## AsLuO6Sr2 (space group C2/m, monoclinic)
MS0 results
ΔHf: -2.8 eV per atom

## η-AuSn4 (space group Ccce, orthorhombic)
r2SCAN+SOC results
remark: doubtful: it includes the strain energy of another functional's geometry
ΔHf: 0.0 eV per atom
observed: AuSn4 (η, Aea2): formation enthalpy -38.7 kJ/mol, or -0.0802 eV/atom (273 K)

## MgN2Sb2Sr5 (space group I4/mmm, tetragonal)
HSE06 hybrid DFT results
ΔHf: -0.9 eV per atom

## I2O6RbTl (space group Pm, monoclinic)
HSE06 hybrid DFT results
ΔHf: -0.7 eV per atom

## Al2C2MoNb3 (space group P3m1, trigonal)
WC results
ΔHf: -0.5 eV per atom

## AuClI2K4 (space group P2/m, monoclinic)
DFT (PBEsol) results
ΔHf: -1.3 eV per atom

## magnesium germanium nitride (space group P6_3/mmc, hexagonal)
DFT-LDA results
remark: doubtful: it includes the strain energy of another functional's geometry
ΔHf: 0.0 eV per atom

## Cs3Na4RbSe2Te2 (space group I4mm, tetragonal)
r2SCAN meta-GGA results
ΔHf: -1.3 eV per atom

## Sn3S2Se (space group Cmcm)
PET-OMAD-S (machine-learned potential) results
ΔHf: -0.4 eV per atom

## kesterite copper cadmium germanium sulfide
SOGGA results
ΔHf: -0.4 eV per atom

## AlGa2In2N5 (space group R3m, rhombohedral)
HSE06 hybrid DFT results
ΔHf: -0.4 eV per atom

## IrMgTiZn (space group F-43m, cubic)
r2SCAN meta-GGA results
ΔHf: -0.5 eV per atom

## InMg6Sn (space group P-6m2, hexagonal)
HSE06 hybrid DFT results
remark: doubtful: it includes the strain energy of another functional's geometry
ΔHf: -0.1 eV per atom

## Rb4SeTe (space group R-3m, rhombohedral)
r2SCAN meta-GGA results
ΔHf: -1.2 eV per atom

## BaCd2PtSi (space group I4mm, tetragonal)
DFT (PBEsol) results
ΔHf: -0.5 eV per atom

## Y2CoGa3 (space group Cm)
DFT-LDA results
remark: doubtful: it includes the strain energy of another functional's geometry
ΔHf: -0.6 eV per atom